Simulation summary

With EV93, we obtain for a sheet of ZrSn4S10 (C2/m) (1 layer) a hole mass (harmonic mean over directions) of 0.421 m_e.
Calculations on InPbClI2 (Cmcm) with GGA-PBEsol yield a computed smallest direct gap of 2.081 eV.
Calculations on a sheet of Hf3TaSe4Te4 (Cm) (2 layers) with DFT-LDA yield a work function of 5.06 eV.
With GGA-PBEsol, we obtain for the point defect Mo_Ti in MnTaTi2 (P4/mmm) (1 out of 16) a substitution energy of 0.08 eV.
Calculations on the point defect V_Ag^0 (site 2 of 2) in tetragonal silver mercuric iodide (35-atom supercell, referenced to the pure elements) with MACE-MPA-0+D3(BJ) (machine-learned potential) yield a formation energy of 0.26 eV.
With rev-vdW-DF2, we obtain for the point defect Se_S^0 (site 1 of 3) in Hf4S3Se3Te2 (P1) (24-atom supercell, referenced to the pure elements) (remark: doubtful: it includes the strain energy of another functional's geometry) a formation energy of 0.49 eV.
With DFT-LDA, we obtain for the point defect S_P in In3NP2 (I-4m2) (1 out of 10) a computed gap between filled and empty levels of 0.000 eV.
Calculations on InAu (P63/mmc) with r²SCAN yield a volume of 22.4 Å³/atom.
Calculations on the point defect Rh_i^0 in BiRhBaO6 (P312) (supercell size: 27 atoms) with vdW-DF2 yield a net spin moment of the cell of 3 μB and a largest spin moment on one atom of 0.536 μB.
With r²SCAN, we obtain for In3AgAu6 (P21/m) a density of states within about 0.4 eV of the Fermi level of 0.286 states/eV per atom.
With HSE12s, we obtain for a (100)-oriented surface of InV2 (I4/mmm) (film thickness 7.9 Å) (remark: doubtful: it includes the strain energy of another functional's geometry) a surface energy of 2.11 J/m2.
Calculations on the (11-20) surface of In3Ga2P4Sb (R3m) (8.2 Å film) with N12-SX yield a computed band gap of 1.77 eV.
With r2SCAN+SOC, we obtain for the point defect W_Ta^0 (site 2 of 3) in W3NbTa2 (Cmmm) (supercell size: 36 atoms) a density of states within about 0.4 eV of the Fermi level of 0.682 states/eV per atom.
Calculations on a (110)-oriented surface of chalcopyrite ZnSiSb2 (film thickness 8.5 Å) with MS1 (remark: doubtful: it includes the strain energy of another functional's geometry) yield a surface energy of 0.64 J/m2.
With PET-OMat-S (machine-learned potential), we obtain for a neutral Zn-on-Mg antisite (next to 1 Ga, 10 Mg and 1 Zn) in Mg14ZnGa (P-6m2) (48-atom cell, from the pure elements) a formation energy of -0.03 eV.
With HSE, we obtain for SnTiPb2O6 (P4/mmm) a volume of 12.8 Å³/atom.
Calculations on a two-dimensional (2D) nanosheet of Pt2HfS6 (R-3) (3-layer stack) with HSE06+D3 yield an electron affinity of 4.43 eV.
With N12, we obtain for a neutral Ni vacancy (site 1 of 3) in TaRhNi2 (Amm2) (32-atom cell) a density of states within about 0.4 eV of the Fermi level of 0.510 states/eV per atom.
Calculations on MgPd7Sb2As2 (C2/m) with GGA-PBEsol (remark: doubtful: it relaxed to a cell whose proportions differ from the given one's by over 8%) yield a lowest optical phonon at the zone centre (negative if imaginary) of 29.40 cm⁻¹.
With HSE, we obtain for a (010) thin film of IrMn2 (approx. thickness 7 Å, Pt instead of the outermost Ir) (remark: doubtful) a work function of 4.03 eV.
With GGA-PBEsol, we obtain for the (100) surface of BaAgSb (I41md) (4.7 Å film) an ionization potential of 2.47 eV.
With GGA-PBEsol, we obtain for InSc4C2S (P-6m2) a density of states within about 0.2 eV of the Fermi level of 0.385 states/eV per atom, a shear modulus (Hill average) of 67.25 GPa, a Young's modulus (Hill average) of 165.8 GPa, an elastic constant C11 of 214.3 GPa, an elastic constant C12 of 66.42 GPa and an elastic constant C13 of 42.72 GPa.
Calculations on the point defect Mn_Ga in zinc-blende gallium mononitride (F-43m) (1 out of 16) with r²SCAN yield a computed widest gap near the Fermi level of 1.083 eV and a computed gap between filled and empty levels of 0.000 eV. Experimentally, undoped GaN (zincblende, F-43m) has a band gap of 3.3 eV (0 K).
With r2SCAN+rVV10, we obtain for the point defect Ru_Rh in rhodium triphosphide (Im-3) (1 out of 8) a density of states within about 0.4 eV of the Fermi level of 0.113 states/eV per atom.